First-principles data

At the HSE06+D3(BJ) level, monoclinic SO$_3$ (space group P2$_1$/c, monoclinic) (+3% (001) biaxial strain) shows a calculated smallest valence-to-conduction band gap at the same k-point of 7.467 eV and a 50th-percentile optical transition energy of 13.09 eV.

At the GGA-PBEsol level, Heusler Co2MnGa (space group Fm-3m) (+3.6% biaxial strain in the (001) plane, other dimensions held) shows an average nearest-neighbour interatomic distance of 2.499 Å, a shortest Mn–X distance (X in the first shell) of 2.499 Å and a longest Mn bond length in the first coordination shell of 2.499 Å.

At the HSE06 level, rhombohedral MgZn$_4$S$_2$Se$_3$ (space group R3m, rhombohedral) shows a calculated bandgap energy of 2.71 eV.

According to r²SCAN, tetragonal Mn$_4$Pt$_2$Pd$_2$CoNi$_3$ (space group I4mm, tetragonal) (in the unit cell of Mn$_4$Fe$_2$Pd$_2$CoNi$_3$) has a density of states within about 0.4 eV of the Fermi energy of 0.639 states/eV per atom, a spin polarisation of the electronic states near the Fermi level of -18.99 % and a max. atomic spin moment m$_s$ of 3.836 μB.

At the r2SCAN+D3(BJ) level, C4H8CuN2O4 (space group P21/c) shows a calculated bandgap energy of 1.71 eV.

At the r2SCAN+rVV10 level, monoclinic In$_2$TiTe$_3$ (space group P2$_1$/m, monoclinic) shows a heat of formation of -0.51 eV per atom.

According to GGA-PBEsol, tetragonal NbPt$_3$ (space group I4/mmm, tetragonal) (+2.4% (001) biaxial strain) (remark: doubtful: the average over energy may be far from the value at the Fermi level itself, and can even change the other way) has a density of states within about 0.2 eV of the Fermi energy of 0.484 states/eV per atom.

According to GGA-PBEsol, tetragonal CoZn (space group P4/mmm, tetragonal) has a theoretical density of 8.895 g/cc, an average nearest-neighbour interatomic distance of 2.539 Å, a lattice constant a of 2.546 Å, a c of 3.579 Å and a mean bond length between the Co site and its 12 nearest neighbours of 2.541 Å.

At the GGA-PBEsol level, CsCdTlP2 (space group C2/m) shows an average volume per atom of 30.8 Å³ per atom.

At the HSE06+D3 level, La2SnI2 (space group R-3m) shows a calculated smallest valence-to-conduction band gap at the same k-point of 0.772 eV.

At the WC level, In4SnC2Se (space group P-6m2) shows an average volume per atom of 19.2 Å³ per atom.

At the PET-OMat-S (machine-learned potential) level, cubic HfIrCuIn (space group F$\bar{4}$3m, cubic) shows a compression modulus of 158 GPa.

According to r²SCAN, cubic ZrNiCuIn (space group F$\bar{4}$3m, cubic) has an average volume per atom of 15.8 Å³ per atom.

According to r²SCAN, trigonal SnGe$_4$Si$_7$ (space group P3m1, trigonal) has a lattice constant a of 3.957 Å, a c of 19.48 Å, a theoretical density of 3.809 g/cc, an average nearest-neighbour interatomic distance of 2.401 Å, a shortest Sn–X distance (X in the first shell) of 2.529 Å and a longest Sn bond length in the first coordination shell of 2.595 Å.

According to GGA-PBEsol, monoclinic Ag$_6$Si$_2$O$_7$ (space group P2/c, monoclinic) (+1.5% strain applied along the [010] axis) has a 50th-percentile optical transition energy of 4.533 eV, a strain-induced change in total energy of 0.499 meV/atom and a uniaxial tensile stress (negative in compression) of 0.987 GPa.

At the HSE06 level, rhombohedral Sr$_2$BiI (space group R$\bar{3}$m, rhombohedral) shows a calculated smallest valence-to-conduction band gap at the same k-point of 1.587 eV, a direction-averaged hole mass m$_h$ (harmonic mean) of 0.413 m₀, an isotropic shear modulus μ (Hill approximation) of 12.41 GPa, an aggregate Young's modulus Y (VRH) of 31.20 GPa, a single-crystal elastic constant C11 of 43.46 GPa and a single-crystal elastic constant C12 of 14.56 GPa.